Crystal & Symmetry & Theory & Result \\
\hline
GdP5 & P21/m & r²SCAN shifted to the HSE06 gap & refractive index in the long-wavelength limit 3.31; high-frequency relative permittivity 11.0; refractive index at 589 nm 3.74; long-wavelength birefringence 0.149; optical birefringence at 589 nm 0.382; absorption threshold for vertical transitions at α = 1 μm⁻¹ 1.37 eV \\
CeAsOSe$_2$ & P2$_1$/m & DFT (r2SCAN) & spin polarization P of the electric current -23 % \\
CaAg$_2$AlF$_8$ & P2/m & DFT (r2SCAN) & elastic stiffness constant C$_{46}$ 2.5 GPa \\
La2Y3Rh2 & C2/m & DFT (r2SCAN) & unscreened plasma frequency 2.57 eV; square root of the mean-square Fermi velocity 2.87 ×10⁵ m/s; interconnect figure of merit ρλ 22.8 ×10⁻¹⁶ Ω m²; smallest principal plasma frequency 2.53 eV; ħω_p (max) 2.59 eV; best-axis ρλ 21.9 ×10⁻¹⁶ Ω m² \\
Cs$_2$LiTiSb$_2$ & Ibam & r²SCAN+rVV10 & c-axis electron effective mass 0.47 mₑ; electron m* (∥ b) 4.1 mₑ; electron mass parallel to the a-axis 5.6 mₑ \\
SrMnF$_5$ & C2/c & r²SCAN+U & principal EFG component V$_{zz}$ at the Sr site -2.78 ×10²¹ V/m²; asymmetry parameter η of the Sr EFG tensor 0.23; Sr quadrupolar coupling constant C$_Q$ (absolute value) 20.5 MHz; highest ν$_{NQR}$(Sr) 3.40 MHz; principal EFG component V$_{zz}$ at the Mn site -5.71 ×10²¹ V/m²; asymmetry parameter η of the Mn EFG tensor 0.75 \\
m = 4 monophosphate tungsten bronze W$_2$O$_4$(PO$_4$) & - & r²SCAN+U & W 5d partial density of states at the Fermi level per eV per W atom 0.25; P 3p partial density of states at the Fermi level per eV per P atom 0.005; O 2p partial density of states at the Fermi level per eV per O atom 0.024 \\
Mn$_3$Ni$_{20}$P$_6$ & Fm$\bar{3}$m & DFT (r2SCAN) & spontaneous magnetization 0.52 T; spin polarization at the Fermi level 1 % \\
Sc$_2$FeAgC & P4/mmm & DFT (r2SCAN) & calculated electronic band gap 0.00 eV \\
Ba$_3$(SeO$_3$)$_2$I$_2$ & C2/c & DFT (r2SCAN) & n(Ba 5p) per atom summed over filled states 5.9; mean energy of the filled barium 5p states measured from the valence band edge -11.17 eV; n(Se 4p) per atom summed over filled states 2.1; mean energy of the filled selenium 4p states measured from the valence band edge -4.82 eV; n(I 5p) per atom summed over filled states 5.7; mean energy of the filled iodine 5p states measured from the valence band edge -0.90 eV \\
YTiP$_2$ & R$\bar{3}$m & DFT (r2SCAN) & CIE 1976 lightness 69; a* value 1; b* coordinate in CIELAB colour space -3; metric chroma C*$_{ab}$ 3 \\
C14H12N2O5 & P-1 & r²SCAN+rVV10 & electron mass 11° off the [110] direction 13 mₑ; electron mass 23° off the [1$\bar{1}$0] direction 22 mₑ; electron effective mass at 10° from the normal to the ab plane 34 mₑ \\
Sr$_2$PtGa$_4$Sn$_2$ & I4/mmm & DFT (r2SCAN) & n(Sn 5s) per atom summed over filled states 1.4; band center ε_5s − E$_F$ of occupied Sn states -7.59 eV; n(Sn 5p) per atom summed over filled states 2.8; band center ε_5p − E$_F$ of occupied Sn states -3.31 eV \\
AgScP$_2$Se$_6$ & P$\bar{3}$1c & hybrid DFT (HSE06) & calculated electronic band gap 2.39 eV \\
NbVMo$_6$ & Amm2 & DFT (r2SCAN) & absorption cross section per unit volume of a small sphere in water from 400 to 700 nm 10 μm²/μm³; absorption cross section per unit volume of a small sphere in water from 700 to 1350 nm 3.7 μm²/μm³ \\
YScNi2B2C2 & P4mm & DFT (r2SCAN) & B$_0$ 176 GPa \\